clean Cu(110) + 8.4 Br/nm², recoil ejection of Br from the surface, Br recoil perpendicular to and away from the surface, site 0.16 Å below the outermost atom, 5 Br–Cu surface bonds, cell area 0.72 nm², 0 K; DFT-r2SCAN (remark: this method missed its lab check on differences between elements' cohesive energies); unrelaxed removal energy of neutral Br (all atoms fixed) 2.81 eV
hydroxylated monoclinic HfO2(001), with 7.6 bridging OH per nm², then modified (OH replaced by F: 5.7 per nm²), recoil ejection of Hf from the surface, kick along the outward normal to Hf, 4 Hf-O and 2 Hf-F bonds to the surface, 1.16 Å below the highest atom, 1.06 nm² cell at 0 K; DFT-r2SCAN (remark: not checked against measurements); unrelaxed removal energy of neutral Hf (all atoms fixed) 25.40 eV
H/Si(111) at 1 ML on top Si sites, with an excess of 1.7 H per nm², recoil ejection of H from the surface, H knocked outward at 0° to the surface normal, no atom higher, 1 H-Si bond to the substrate, 1.15 nm² supercell at 0 K; PBEsol on r2SCAN geometries (remark: the same calculation in r2SCAN missed its lab check on differences between elements' cohesive energies); unrelaxed removal energy of neutral H (all atoms fixed) 3.47 eV
α-quartz SiO2(0001) with 9.7 geminal silanols per nm², then OH replaced by Cl at 0.7 per nm², recoil ejection of SiCl(OH) from the surface, entire SiCl(OH) fragment knocked perpendicularly away from the surface, initially held by 2 Si–O bonds with its Si atom 1.60 Å lower than the highest atom, lateral cell area 1.44 nm², 0 K; RPBE on r2SCAN geometries (remark: not checked against measurements); rigid separation energy of neutral SiCl(OH) from the surface (no atoms relaxed) 9.44 eV
β-Si3N4(0001) with F and NH coverages of 6.0 and 6.0 nm⁻², recoil ejection of H from the surface, kick 25° from the outward normal at a random open azimuth to the H atom, which has 1 H-N bond to the surface and lies 0.45 Å below the highest atom, 1.50 nm² cell at 0 K; RPBE on r2SCAN geometries (remark: not checked against measurements); unrelaxed removal energy of neutral H (all atoms fixed) 4.76 eV
surface formed when 3.1 Br atoms per nm² are added to clean Ge(100) with p(2×2) dimer buckling, recoil ejection of Br from the surface, Br knocked outward at 0° to the surface normal, no atom higher, 1 Br-Ge bond to the substrate, 1.28 nm² supercell at 0 K; r2SCAN+rVV10 on r2SCAN geometries (remark: the same calculation in r2SCAN missed its lab check on differences between elements' cohesive energies); unrelaxed removal energy of neutral Br (all atoms fixed) 3.34 eV
Si0.5Ge0.5(100) (2×1), H-capped on every dimer atom, with 4.9 nm⁻² of the H exchanged for Cl, recoil ejection of GeCl from the surface, kick along the outward normal to the group GeCl as a whole, which has 2 Ge-Si and 1 Ge-Ge bonds to the surface and whose Ge lies 2.10 Å below the highest atom, 1.22 nm² cell at 0 K; DFT-r2SCAN (remark: not checked against measurements); rigid separation energy of neutral GeCl from the surface (no atoms relaxed) 5.23 eV